Relaxed structures from a DFT study of a Si dangling bond (backed by two Si and one Ge, a centre of the Pb family) near the interface of SiO2 on Si0.5Ge0.5(001) strained to Si

They can include metastable forms and reference structures, such as a clean host or a free molecule. Learned potentials proposed many of the starting structures, and made any amorphous part.

A reaction's end (Ge44H6O69Si89, charge +1, net moment 1 μB), relaxed in r2SCAN:
208
Lattice="10.8886 0 0 0 10.8886 0 0.5626 0.159 30.5215" pbc="T T T"
O 2.865 8.158 0.132
O 8.382 2.667 0.25
Si 4.39 4.148 0.617
Si 1.69 7.084 0.572
Si 3.938 9.32 0.613
Si 1.314 1.235 0.691
Si 7.284 1.541 0.748
Si 7.501 7.344 0.749
Si 9.137 9.099 0.732
Si 9.452 3.784 0.828
Si 2.8 5.397 1.863
Ge 5.624 8.227 1.932
Ge 5.72 2.8 2.033
Si 8.315 5.494 1.988
Ge 0.139 8.231 1.953
Si 2.814 10.879 1.99
Si 8.284 10.82 2.106
Ge 0.116 2.637 2.164
Ge 4.223 1.388 3.345
Ge 4.21 6.765 3.294
Si 1.538 4.084 3.387
Ge 9.718 6.79 3.417
Si 1.496 9.552 3.413
Ge 9.63 1.265 3.541
Si 7.024 4.155 3.457
Si 6.884 9.552 3.471
Si 2.885 8.178 4.734
Si 2.897 2.766 4.781
Si 8.33 2.763 4.843
Ge 0.178 5.397 4.845
Ge 5.565 5.435 4.82
Si 8.315 8.192 4.786
Ge 0.154 10.809 4.917
Ge 5.539 10.899 4.86
Ge 1.559 1.379 6.211
Ge 6.974 1.392 6.234
Si 4.206 4.086 6.224
Si 9.673 4.065 6.246
Ge 1.579 6.819 6.2
Ge 6.984 6.822 6.211
Si 4.167 9.512 6.209
Si 9.624 9.486 6.26
Ge 5.598 2.775 7.647
Si 2.884 5.43 7.631
Si 8.311 5.407 7.614
Ge 0.163 8.171 7.634
Ge 5.592 8.215 7.626
Si 2.852 10.855 7.623
Si 8.304 10.869 7.636
Ge 0.172 2.741 7.657
Ge 4.198 1.36 9.005
Si 1.562 4.087 9.033
Ge 9.664 6.766 9.019
Si 1.524 9.529 9.038
Si 6.97 9.548 9.042
Ge 9.65 1.349 9.059
Si 6.997 4.093 9.052
Ge 4.221 6.811 9.051
Si 2.907 2.761 10.429
Ge 11.046 5.38 10.444
Si 2.873 8.213 10.448
Si 8.323 8.172 10.392
Ge 5.577 10.895 10.438
Si 8.32 2.755 10.471
Ge 5.619 5.421 10.472
Ge 11.039 10.842 10.477
Ge 1.577 1.381 11.823
Ge 1.555 6.776 11.829
Si 9.617 9.476 11.824
Si 4.197 9.576 11.844
Ge 6.936 1.4 11.873
Si 4.239 4.072 11.865
Si 9.681 4.067 11.877
Ge 7.036 6.812 11.861
Si 2.912 5.413 13.248
Ge 10.996 8.113 13.218
Ge 5.617 8.248 13.201
Si 8.231 10.795 13.181
Ge 11.076 2.717 13.263
Si 8.369 5.417 13.296
Si 2.908 10.937 13.285
Ge 5.583 2.794 13.373
Ge 9.625 1.228 14.507
Si 1.509 9.495 14.496
Si 1.614 4.054 14.646
Ge 4.311 6.812 14.608
Si 7.046 4.138 14.742
Si 6.925 9.54 14.69
Ge 4.214 1.389 14.832
Ge 9.654 6.798 14.776
Si 3.085 8.435 15.848
Si 10.975 10.706 15.862
Si 8.364 2.613 15.968
Ge 11.075 5.292 16.079
Ge 5.848 5.702 16.131
Si 8.262 8.235 16.115
Si 3.029 2.968 16.219
Ge 5.589 10.843 16.243
O 1.104 0.887 16.571
H 1.981 7.565 16.635
Si 10.051 3.537 17.281
Si 4.271 4.557 17.338
Si 7.326 1.123 17.45
Si 9.481 9.73 17.379
Si 3.841 9.803 17.524
Si 1.695 6.305 17.576
Si 0.819 1.969 17.744
O 2.29 2.674 17.712
Ge 6.912 7.196 17.794
O 3.115 5.627 17.895
O 8.458 10.91 17.924
O 5.029 3.918 18.621
H 9.634 3.987 18.62
O 10.087 8.926 18.679
O 6.853 1.986 18.751
O 1.108 7.061 18.859
Si 5.279 8.6 18.881
O 0.36 1.153 19.057
Si 6.336 3.377 19.401
O 7.536 4.477 19.419
O 9.56 6.412 19.481
Si 10.623 7.64 19.514
Si 7.979 6.029 19.681
O 5.971 9.836 19.739
O 4.713 7.55 20.02
Si 10.944 1.214 20.647
O 5.858 3.101 20.898
O 9.349 1.161 20.988
O 11.017 8.127 20.995
O 0.686 2.599 21.152
Si 5.653 10.404 21.234
O 4.658 0.785 21.282
O 7.735 6.327 21.264
O 0.717 10.762 21.287
O 3.268 2.971 21.513
Si 4.542 7.675 21.636
Si 4.72 2.334 21.752
O 1.592 4.966 21.891
Si 10.937 9.439 21.948
O 7.048 10.897 21.856
O 3.017 7.277 21.997
Si 8.602 0.265 22.132
Si 1.789 3.347 22.062
O 4.936 9.195 22.052
O 9.359 9.724 22.192
O 5.495 6.658 22.443
Si 6.986 6.105 22.695
Si 2.326 6.069 22.825
O 6.975 4.544 23.141
O 5.211 2.512 23.285
O 0.799 9.154 23.337
O 8.743 1.012 23.548
O 1.516 2.821 23.561
O 3.477 5.242 23.606
O 1.341 6.67 23.947
O 7.649 6.963 23.897
Si 6.201 3.495 24.118
H 1.964 3.228 24.31
Si 0.649 8.025 24.484
O 9.993 7.701 24.719
Si 8.098 1.219 25.008
O 7.206 2.569 24.977
Si 3.916 5.121 25.148
O 5.336 4.366 25.173
Si 8.561 7.205 25.213
O 7.204 10.8 25.405
O 2.744 4.203 25.801
O 4.035 6.578 25.822
O 1.3 8.547 25.85
O 9.326 1.435 26.036
O 8.706 5.803 26.028
O 7.968 8.366 26.183
O 5.446 8.832 26.188
H 2.774 10.564 26.286
Si 6.89 9.557 26.408
O 0.771 2.677 26.663
Si 4.553 7.671 26.902
Si 2.13 9.417 26.933
Si 2.046 3.562 27.109
Si 10.168 2.233 27.152
O 9.376 3.611 27.502
Si 8.978 5.187 27.501
O 3.268 8.416 27.552
O 3.14 2.622 27.835
O 5.3 4.172 27.919
O 6.922 10.181 27.91
O 5.431 6.852 28.004
O 1.642 4.779 28.081
O 1.12 9.966 28.078
O 10.198 6.039 28.185
O 5.405 1.47 28.25
O 10.363 1.19 28.386
O 7.62 5.355 28.357
Si 4.587 2.837 28.514
Si 6.032 5.466 28.592
Si 6.175 0.241 28.984
Si 0.597 5.541 29.042
Si 11.026 10.765 29.079
O 9.912 9.738 29.677
O 1.417 6.734 29.769
H 7.761 7.272 29.841
O 5.112 10.224 29.812
O 7.266 0.915 29.965
O 4.432 3.137 30.104
O 10.928 4.48 30.118
H 2.438 2.273 30.19
O 5.746 5.406 30.198
O 0.931 0.321 30.416

A reaction's end (Ge44H6O69Si89, charge +1, net moment 1 μB), relaxed in r2SCAN:
208
Lattice="10.8886 0 0 0 10.8886 0 0.5626 0.159 30.5215" pbc="T T T"
O 2.861 8.152 0.136
O 8.378 2.66 0.252
Si 4.391 4.143 0.616
Si 1.688 7.077 0.576
Si 3.933 9.314 0.615
Si 1.31 1.228 0.692
Si 7.495 7.337 0.744
Si 9.131 9.096 0.725
Si 7.28 1.536 0.754
Si 9.45 3.776 0.827
Si 2.798 5.389 1.865
Ge 5.618 8.218 1.932
Ge 5.712 2.791 2.037
Si 8.308 5.486 1.985
Ge 0.13 8.224 1.951
Si 2.805 10.868 1.995
Si 8.278 10.811 2.109
Ge 0.109 2.627 2.167
Ge 4.214 1.377 3.345
Ge 4.205 6.756 3.296
Si 1.533 4.073 3.385
Ge 9.71 6.782 3.415
Si 1.486 9.54 3.415
Ge 9.623 1.256 3.543
Si 7.017 4.147 3.457
Si 6.877 9.541 3.471
Si 2.873 8.163 4.738
Si 2.885 2.752 4.784
Si 8.318 2.752 4.848
Ge 0.168 5.385 4.842
Ge 5.556 5.424 4.824
Si 8.303 8.179 4.788
Ge 0.142 10.796 4.922
Ge 5.525 10.884 4.86
Ge 1.547 1.366 6.213
Ge 6.957 1.377 6.232
Si 4.195 4.072 6.224
Si 9.663 4.055 6.247
Ge 1.566 6.8 6.204
Ge 6.973 6.81 6.214
Si 4.153 9.497 6.21
Si 9.61 9.472 6.262
Ge 5.582 2.756 7.65
Si 2.868 5.406 7.638
Si 8.3 5.395 7.618
Ge 0.147 8.152 7.636
Ge 5.573 8.195 7.631
Si 2.835 10.838 7.627
Si 8.282 10.85 7.636
Ge 0.158 2.728 7.661
Ge 4.178 1.343 9.007
Ge 9.625 1.336 9.049
Si 1.548 4.064 9.048
Si 6.983 4.077 9.048
Ge 9.651 6.752 9.027
Si 1.505 9.509 9.041
Si 6.948 9.529 9.046
Ge 4.202 6.789 9.054
Si 2.886 2.726 10.45
Si 8.298 8.151 10.4
Ge 5.549 10.874 10.442
Si 8.307 2.744 10.47
Ge 5.598 5.392 10.471
Ge 11.035 5.368 10.456
Si 2.851 8.187 10.453
Ge 11.002 10.822 10.465
Ge 1.534 1.338 11.826
Ge 1.541 6.759 11.85
Si 4.172 9.55 11.847
Si 9.591 9.462 11.826
Ge 6.912 1.39 11.859
Si 4.224 4.047 11.874
Si 9.667 4.051 11.883
Ge 7.012 6.779 11.859
Ge 10.961 8.1 13.223
Ge 5.581 8.202 13.198
Si 8.205 10.8 13.176
Ge 11.073 2.712 13.27
Si 2.917 5.397 13.263
Si 8.348 5.395 13.304
Si 2.824 10.853 13.29
Ge 5.572 2.761 13.382
Ge 9.611 1.219 14.501
Ge 4.271 6.826 14.643
Si 1.481 9.397 14.574
Si 1.602 4.057 14.657
Si 6.935 9.488 14.665
Ge 4.118 1.365 14.77
Si 7.016 4.133 14.76
Ge 9.649 6.765 14.776
Si 10.968 10.712 15.854
Si 8.438 2.68 15.966
Si 2.858 8.177 16.027
Ge 5.235 10.522 16.038
Ge 11.164 5.389 16.103
Ge 5.843 5.719 16.141
Si 8.281 8.232 16.12
Si 3.039 2.967 16.22
O 1.072 0.933 16.531
H 6.211 0.673 17.036
Si 10.123 3.627 17.28
Si 4.278 4.558 17.352
Si 1.885 6.553 17.423
Si 9.507 9.736 17.38
Si 7.548 1.293 17.593
Si 3.653 9.711 17.594
Si 0.834 1.994 17.735
O 2.332 2.634 17.715
Ge 6.924 7.225 17.8
O 3.107 5.576 17.92
O 8.484 10.914 17.955
O 5.097 3.873 18.582
H 9.633 4.021 18.613
O 10.095 8.958 18.689
O 1.165 7.154 18.751
O 7.027 2.064 18.905
Si 5.255 8.601 18.86
O 0.353 1.166 19.034
Si 6.387 3.458 19.454
O 7.567 4.566 19.457
O 9.621 6.453 19.485
Si 10.706 7.668 19.473
Si 8.036 6.112 19.699
O 5.933 9.875 19.679
O 4.759 7.545 20.028
Si 10.97 1.235 20.631
O 5.854 3.209 20.933
O 9.38 1.177 20.987
O 11.113 8.153 20.957
O 0.709 2.628 21.118
Si 5.668 10.434 21.188
O 4.713 0.844 21.258
O 7.781 6.404 21.283
O 0.759 10.794 21.275
O 3.277 2.987 21.539
Si 4.572 7.702 21.638
Si 4.741 2.381 21.763
O 7.088 10.876 21.791
O 1.613 4.996 21.882
Si 10.99 9.454 21.916
O 3.05 7.301 22.005
O 4.943 9.238 22.018
Si 8.63 0.254 22.106
Si 1.791 3.376 22.053
O 9.406 9.722 22.148
O 5.531 6.709 22.469
Si 7.025 6.156 22.707
Si 2.35 6.092 22.82
O 7.009 4.591 23.151
O 5.243 2.541 23.295
O 0.827 9.174 23.321
O 8.736 0.981 23.536
O 1.482 2.857 23.548
O 3.495 5.257 23.606
O 1.359 6.69 23.94
O 7.69 7.007 23.91
Si 6.236 3.53 24.118
H 1.939 3.247 24.301
Si 0.685 8.055 24.476
O 10.033 7.74 24.753
Si 8.107 1.223 24.997
O 7.245 2.594 24.963
Si 3.933 5.132 25.148
O 5.362 4.39 25.176
Si 8.597 7.237 25.229
O 7.199 10.821 25.42
O 2.764 4.206 25.8
O 4.04 6.586 25.83
O 1.365 8.582 25.826
O 9.345 1.433 26.016
O 8.729 5.826 26.032
O 7.995 8.393 26.2
O 5.464 8.831 26.19
H 2.811 10.601 26.339
Si 6.9 9.569 26.415
O 0.783 2.679 26.649
Si 4.567 7.675 26.908
Si 2.159 9.436 26.944
Si 10.179 2.233 27.136
Si 2.056 3.562 27.101
O 9.387 3.612 27.487
Si 8.988 5.189 27.497
O 3.29 8.427 27.567
O 3.143 2.62 27.833
O 5.304 4.169 27.92
O 6.924 10.181 27.922
O 5.441 6.851 28.009
O 1.645 4.773 28.08
O 1.12 9.955 28.078
O 10.202 6.036 28.196
O 5.406 1.468 28.253
O 10.371 1.19 28.372
O 7.626 5.347 28.351
Si 4.588 2.835 28.514
Si 6.04 5.461 28.591
Si 6.171 0.239 28.99
Si 0.602 5.531 29.044
Si 11.026 10.763 29.071
O 9.908 9.742 29.674
O 1.421 6.723 29.772
H 7.755 7.265 29.837
O 5.104 10.224 29.817
O 7.259 0.911 29.974
O 4.43 3.135 30.104
O 10.933 4.468 30.121
H 2.442 2.27 30.2
O 5.756 5.397 30.199
O 0.929 0.32 30.41

A reaction's end (Ge44H6O69Si89, charge +1, net moment 1 μB), relaxed in r2SCAN:
208
Lattice="10.8886 0 0 0 10.8886 0 0.5626 0.159 30.5215" pbc="T T T"
O 2.863 8.157 0.135
O 8.379 2.667 0.251
Si 4.393 4.145 0.622
Si 1.689 7.083 0.577
Si 3.934 9.32 0.618
Si 1.314 1.236 0.7
Si 7.497 7.346 0.749
Si 9.135 9.1 0.735
Si 7.283 1.542 0.755
Si 9.448 3.783 0.831
Si 2.797 5.394 1.862
Ge 5.62 8.227 1.934
Ge 5.719 2.799 2.039
Si 8.31 5.494 1.987
Ge 0.136 8.23 1.954
Si 2.81 10.876 1.996
Si 8.279 10.819 2.109
Ge 0.108 2.635 2.168
Ge 4.218 1.389 3.347
Ge 4.204 6.763 3.296
Si 1.533 4.083 3.387
Ge 9.712 6.791 3.417
Si 1.488 9.55 3.419
Ge 9.622 1.264 3.547
Si 7.019 4.158 3.462
Si 6.879 9.552 3.474
Si 2.876 8.174 4.733
Si 2.889 2.765 4.779
Si 8.321 2.763 4.845
Ge 0.17 5.396 4.841
Ge 5.555 5.434 4.821
Si 8.307 8.191 4.784
Ge 0.145 10.807 4.92
Ge 5.531 10.9 4.857
Ge 1.548 1.382 6.212
Ge 6.964 1.391 6.236
Si 4.195 4.083 6.225
Si 9.663 4.068 6.245
Ge 1.568 6.814 6.204
Ge 6.974 6.824 6.21
Si 4.154 9.515 6.203
Si 9.613 9.483 6.263
Ge 5.587 2.773 7.645
Si 2.868 5.419 7.632
Si 8.302 5.41 7.609
Ge 0.151 8.167 7.635
Ge 5.579 8.221 7.615
Si 2.839 10.854 7.616
Si 8.291 10.864 7.634
Ge 0.158 2.743 7.653
Ge 4.183 1.358 9.001
Si 1.543 4.078 9.043
Si 6.988 4.096 9.045
Ge 4.204 6.818 9.034
Ge 9.651 6.764 9.025
Si 1.513 9.528 9.036
Si 6.954 9.543 9.042
Ge 9.634 1.351 9.054
Si 2.888 2.742 10.434
Ge 5.613 5.441 10.442
Ge 11.032 5.379 10.449
Si 2.853 8.202 10.44
Si 8.303 8.168 10.393
Ge 5.558 10.892 10.431
Si 8.309 2.759 10.464
Ge 11.019 10.837 10.465
Ge 1.553 1.358 11.842
Si 4.209 4.115 11.818
Ge 1.531 6.783 11.838
Si 9.596 9.482 11.816
Si 4.197 9.55 11.831
Ge 6.917 1.4 11.86
Si 9.667 4.062 11.882
Ge 7.018 6.805 11.868
Si 2.909 5.429 13.247
Ge 10.946 8.105 13.214
Ge 5.592 8.23 13.209
Si 8.231 10.819 13.176
Ge 11.069 2.723 13.271
Ge 5.574 2.859 13.303
Si 8.346 5.403 13.3
Si 2.833 10.812 13.279
Ge 9.621 1.235 14.52
Ge 3.978 1.561 14.635
Si 1.585 4.095 14.643
Ge 4.279 6.839 14.634
Si 1.462 9.399 14.572
Si 6.97 9.496 14.659
Si 7.019 4.137 14.76
Ge 9.652 6.759 14.782
H 5.348 1.052 15.454
Si 10.967 10.708 15.869
Si 8.378 2.635 15.982
Si 2.831 8.165 16.006
Ge 11.144 5.379 16.124
Ge 5.836 5.719 16.134
Si 8.295 8.225 16.119
Si 2.996 3.041 16.246
Ge 5.763 10.663 16.394
O 1.113 0.879 16.574
Si 10.085 3.59 17.262
Si 4.272 4.597 17.38
Si 1.862 6.564 17.435
Si 3.869 9.664 17.429
Si 9.508 9.732 17.4
Si 7.415 1.146 17.514
Si 0.811 1.975 17.736
O 2.292 2.664 17.72
Ge 6.933 7.199 17.802
O 3.107 5.619 17.937
O 8.529 10.929 17.985
O 5.058 3.912 18.624
H 9.655 3.982 18.616
O 10.077 8.932 18.706
O 6.891 1.996 18.794
O 1.153 7.155 18.77
Si 5.289 8.592 18.911
O 0.358 1.165 19.053
Si 6.363 3.397 19.423
O 7.564 4.494 19.429
O 9.611 6.408 19.475
Si 10.681 7.641 19.488
Si 8.031 6.04 19.69
O 5.959 9.851 19.74
O 4.724 7.546 20.041
Si 10.96 1.215 20.648
O 5.877 3.126 20.917
O 9.369 1.163 21.002
O 11.069 8.115 20.979
O 0.709 2.596 21.155
Si 5.666 10.413 21.246
O 4.684 0.801 21.295
O 7.771 6.341 21.269
O 0.739 10.758 21.271
O 3.287 2.981 21.519
Si 4.559 7.676 21.66
Si 4.74 2.352 21.765
O 1.606 4.968 21.904
Si 10.967 9.427 21.927
O 7.073 10.883 21.851
O 3.038 7.279 22.021
Si 8.627 0.249 22.133
Si 1.805 3.349 22.068
O 4.949 9.203 22.06
O 9.386 9.708 22.166
O 5.526 6.666 22.454
Si 7.022 6.116 22.701
Si 2.339 6.068 22.84
O 7.006 4.555 23.149
O 5.231 2.528 23.297
O 0.818 9.152 23.325
O 8.761 0.979 23.558
O 1.536 2.817 23.564
O 3.494 5.242 23.618
O 7.686 6.978 23.896
O 1.349 6.67 23.957
Si 6.229 3.507 24.125
H 1.983 3.221 24.316
Si 0.672 8.037 24.486
O 10.018 7.726 24.749
Si 8.113 1.211 25.013
O 7.235 2.572 24.97
O 5.364 4.378 25.18
Si 3.935 5.121 25.159
Si 8.584 7.217 25.224
O 7.206 10.804 25.418
O 2.766 4.197 25.81
O 4.044 6.579 25.831
O 1.347 8.569 25.835
O 9.342 1.427 26.039
O 8.72 5.809 26.029
O 7.976 8.371 26.193
O 5.454 8.831 26.195
H 2.805 10.584 26.327
Si 6.895 9.558 26.419
O 0.781 2.679 26.661
Si 4.562 7.671 26.913
Si 2.15 9.427 26.946
Si 2.056 3.56 27.114
Si 10.179 2.233 27.153
O 9.383 3.61 27.497
Si 8.986 5.187 27.502
O 3.279 8.416 27.567
O 3.143 2.617 27.845
O 5.304 4.17 27.923
O 6.926 10.177 27.922
O 5.44 6.85 28.012
O 1.648 4.778 28.085
O 1.119 9.959 28.079
O 5.411 1.467 28.25
O 10.204 6.037 28.188
O 10.376 1.194 28.39
O 7.626 5.351 28.355
Si 4.593 2.833 28.52
Si 6.039 5.462 28.597
Si 6.175 0.24 28.991
Si 0.602 5.538 29.047
Si 11.032 10.765 29.082
O 9.913 9.744 29.681
O 1.418 6.732 29.773
H 7.756 7.276 29.841
O 5.107 10.226 29.817
O 7.263 0.915 29.973
O 4.44 3.131 30.109
O 10.929 4.477 30.121
H 2.441 2.282 30.208
O 5.754 5.399 30.202
O 0.944 0.319 30.415

A reaction's end (Ge44H6O69Si89, charge +1, net moment 1 μB), relaxed in r2SCAN:
208
Lattice="10.8886 0 0 0 10.8886 0 0.5626 0.159 30.5215" pbc="T T T"
O 2.859 8.159 0.137
O 8.377 2.665 0.253
Si 4.396 4.144 0.611
Si 1.689 7.08 0.572
Si 3.935 9.319 0.611
Si 1.313 1.229 0.688
Si 7.282 1.536 0.748
Si 7.495 7.34 0.745
Si 9.133 9.098 0.727
Si 9.45 3.78 0.826
Si 2.803 5.393 1.864
Ge 5.62 8.224 1.934
Ge 5.715 2.793 2.037
Si 8.31 5.492 1.99
Ge 0.132 8.227 1.954
Si 2.81 10.876 1.995
Si 8.282 10.816 2.112
Ge 0.112 2.629 2.165
Ge 4.217 1.385 3.348
Ge 4.205 6.763 3.295
Si 1.534 4.08 3.383
Ge 9.711 6.788 3.418
Si 1.488 9.548 3.412
Ge 9.624 1.265 3.544
Si 7.016 4.153 3.456
Si 6.878 9.548 3.472
Si 2.875 8.173 4.742
Si 2.887 2.762 4.789
Ge 0.173 5.393 4.846
Ge 5.558 5.434 4.828
Si 8.305 8.188 4.795
Si 8.319 2.761 4.853
Ge 0.147 10.804 4.925
Ge 5.532 10.896 4.865
Ge 1.548 1.377 6.217
Ge 6.962 1.389 6.24
Si 4.196 4.084 6.227
Si 9.665 4.066 6.248
Ge 1.568 6.811 6.207
Ge 6.974 6.82 6.218
Si 4.157 9.51 6.21
Si 9.612 9.484 6.265
Si 2.872 5.421 7.647
Si 8.304 5.407 7.625
Ge 0.151 8.166 7.645
Ge 5.575 8.211 7.637
Si 2.843 10.852 7.633
Si 8.291 10.865 7.65
Ge 0.159 2.74 7.668
Ge 5.585 2.772 7.659
Ge 4.182 1.36 9.015
Ge 9.65 6.767 9.032
Si 1.512 9.527 9.045
Ge 9.635 1.349 9.066
Si 1.548 4.079 9.051
Si 6.985 4.094 9.057
Ge 4.205 6.809 9.06
Si 6.948 9.547 9.051
Si 8.299 8.169 10.404
Si 2.888 2.745 10.458
Si 8.305 2.755 10.483
Ge 5.607 5.42 10.482
Ge 11.037 5.384 10.462
Si 2.854 8.208 10.463
Ge 11.027 10.844 10.486
Ge 5.554 10.893 10.457
Si 9.598 9.482 11.822
Ge 1.562 1.357 11.86
Ge 6.913 1.405 11.881
Si 4.224 4.073 11.872
Si 9.665 4.068 11.887
Ge 1.542 6.779 11.853
Ge 7.008 6.816 11.876
Si 4.171 9.573 11.861
Ge 10.959 8.116 13.222
Ge 5.587 8.247 13.215
Si 8.22 10.806 13.184
Ge 11.07 2.728 13.279
Si 2.914 5.414 13.269
Si 8.345 5.418 13.3
Si 2.868 10.891 13.336
Ge 5.563 2.797 13.388
Ge 9.602 1.249 14.511
Ge 4.271 6.851 14.636
Si 1.461 9.444 14.562
Si 1.594 4.077 14.663
Si 6.918 9.542 14.683
Ge 4.174 1.396 14.834
Si 7.022 4.152 14.755
Ge 9.645 6.78 14.774
Si 10.938 10.724 15.871
Si 8.378 2.661 15.98
Si 2.805 8.17 15.978
Ge 11.133 5.385 16.108
Ge 5.822 5.716 16.136
Si 8.27 8.24 16.095
Si 3.027 2.997 16.234
Ge 5.62 10.888 16.193
O 1.085 0.903 16.557
Si 10.084 3.608 17.262
Si 7.32 1.168 17.437
Si 4.24 4.602 17.373
Si 1.835 6.583 17.409
Si 3.979 9.603 17.371
Si 9.447 9.755 17.387
Si 0.81 1.997 17.725
O 2.304 2.651 17.719
Ge 6.954 7.186 17.789
O 3.075 5.636 17.916
O 8.417 10.93 17.921
H 3.059 10.558 18.05
O 5.026 3.971 18.648
H 9.656 4.001 18.615
O 6.817 2.01 18.738
O 1.123 7.213 18.725
O 10.008 8.961 18.706
Si 5.345 8.558 18.904
O 11.224 1.176 19.034
Si 6.336 3.407 19.403
O 7.56 4.48 19.422
O 9.611 6.414 19.471
Si 10.651 7.67 19.463
Si 8.03 6.028 19.667
O 5.944 9.856 19.732
O 4.769 7.526 20.047
Si 10.946 1.23 20.628
O 5.871 3.115 20.904
O 9.356 1.178 20.99
O 11.06 8.137 20.953
O 0.698 2.611 21.134
O 7.76 6.334 21.249
Si 5.657 10.414 21.236
O 4.667 0.796 21.297
O 0.728 10.777 21.257
O 3.279 2.981 21.518
Si 4.578 7.672 21.658
Si 4.733 2.35 21.755
O 7.062 10.896 21.843
O 1.605 4.978 21.886
Si 10.957 9.443 21.906
Si 1.794 3.358 22.05
O 3.051 7.279 22.007
Si 8.616 0.261 22.119
O 4.955 9.2 22.059
O 9.377 9.721 22.156
O 5.534 6.669 22.479
Si 7.032 6.111 22.688
Si 2.34 6.075 22.821
O 7.014 4.551 23.144
O 5.226 2.531 23.289
O 0.81 9.163 23.303
O 8.753 0.987 23.548
O 1.509 2.835 23.549
O 3.484 5.242 23.61
O 1.349 6.682 23.937
O 7.719 6.97 23.877
Si 6.227 3.507 24.114
H 1.973 3.227 24.295
Si 0.681 8.053 24.466
O 10.033 7.742 24.768
Si 8.107 1.213 25.003
O 7.225 2.57 24.971
Si 3.933 5.122 25.146
O 5.363 4.383 25.17
Si 8.596 7.216 25.212
O 7.207 10.802 25.414
O 2.769 4.197 25.807
O 4.038 6.577 25.829
O 1.375 8.591 25.805
O 9.336 1.429 26.032
O 8.733 5.808 26.021
O 7.97 8.361 26.183
O 5.45 8.831 26.191
H 2.821 10.602 26.349
Si 6.895 9.553 26.407
O 0.782 2.674 26.655
Si 4.559 7.669 26.906
Si 2.159 9.433 26.937
Si 10.178 2.231 27.143
Si 2.057 3.556 27.104
O 9.388 3.61 27.497
Si 8.99 5.186 27.492
O 3.279 8.417 27.566
O 3.143 2.613 27.84
O 5.307 4.166 27.918
O 6.927 10.171 27.915
O 5.436 6.848 28.009
O 1.648 4.769 28.084
O 1.113 9.949 28.069
O 5.413 1.465 28.25
O 10.204 6.036 28.189
O 7.628 5.353 28.345
O 10.374 1.191 28.383
Si 4.593 2.83 28.511
Si 6.041 5.46 28.585
Si 6.178 0.234 28.982
Si 0.603 5.532 29.04
Si 11.03 10.76 29.07
O 9.911 9.742 29.676
O 1.422 6.725 29.77
H 7.756 7.266 29.838
O 5.109 10.223 29.812
O 7.266 0.905 29.97
O 4.437 3.131 30.103
O 10.93 4.476 30.121
H 2.44 2.277 30.198
O 5.761 5.396 30.195
O 0.944 0.311 30.405
